Simulation summary

When Ti₇MgLa₁₀O₃₀ (space group P3, #143) is calculated with DFT (r2SCAN), the B0 is 157 GPa.

When InZr₂N (space group R3̄m, #166) is calculated with DFT (r2SCAN), the B0 is 139 GPa.